{"compound": "Mg2CdZn3O6", "space_group": "P3m1", "method": "GGA-PBE", "hole effective mass (harmonic mean over directions) [m_e]": 1.170, "G_VRH [GPa]": 64.60, "aggregate Young's modulus Y (VRH) [GPa]": 169.9, "second-order elastic constant C11 [GPa]": 251.1, "second-order elastic constant C12 [GPa]": 108.0}
{"compound": "ordered Sn0.5Si0.5O2", "space_group": "P-6m2", "method": "r²SCAN", "remark": "doubtful", "hole effective mass (harmonic mean over directions) [m_e]": 5.118}
{"compound": "CuInW2O8", "space_group": "C2/c", "system": "sheared by +6.75% between the [001] and [010] axes", "method": "GGA-PBEsol", "hole effective mass (harmonic mean over directions) [m_e]": 1.461, "total energy per atom referenced to zero strain [meV per atom]": 10.74, "shearing stress (τ) [GPa]": 4.388}
{"compound": "Cs2HgTe2", "space_group": "Pbam", "system": "on the lattice of Cs2HgSe2", "method": "r²SCAN", "remark": "doubtful", "hole effective mass (harmonic mean over directions) [m_e]": 1.362}
{"compound": "WSO6", "space_group": "P4mm", "method": "LDA+U", "remark": "doubtful: it relaxed to a cell whose proportions differ from the given one's by over 8%", "hole effective mass (harmonic mean over directions) [m_e]": 1.468}
{"compound": "ordered GeS0.125Se0.875", "space_group": "Cm", "method": "LDA", "hole effective mass (harmonic mean over directions) [m_e]": 0.392}
{"compound": "ordered Cd0.5Zn0.5Ga2O4", "space_group": "F-43m", "method": "GGA-PBEsol", "remark": "doubtful", "hole effective mass (harmonic mean over directions) [m_e]": 2.086}
{"compound": "RbCdCl3", "space_group": "P63mc", "system": "keeping the RbCdBr3 lattice", "method": "LDA", "remark": "doubtful: the cells may differ in a second way, such as a distortion that only some of them made, so their differences needn't come from the stated change", "hole effective mass (harmonic mean over directions) [m_e]": 1.388}
{"compound": "ordered K0.5Li0.5CuTe", "space_group": "P-3m1", "method": "GGA-PBE", "hole effective mass (harmonic mean over directions) [m_e]": 0.242}
{"compound": "Ga3P2As", "space_group": "P3m1", "method": "GLLB-SC", "hole effective mass (harmonic mean over directions) [m_e]": 0.203}
{"compound": "BaCaTi2O6", "space_group": "P4/mmm", "system": "on the lattice of BaCaHf2O6", "method": "r²SCAN", "remark": "doubtful", "hole effective mass (harmonic mean over directions) [m_e]": 1.346}
{"compound": "ordered Cd0.2Mg0.8S0.2Se0.8", "space_group": "Imm2", "method": "GGA-PBE", "hole effective mass (harmonic mean over directions) [m_e]": 0.491}